Computed values

cubic trisilicon tetranitride | hybrid DFT (HSE06) | electron band mass: 0.37 m_0 [measured: Si3N4 (amorphous): electron mass 0.5 m_e (film, approximate value)]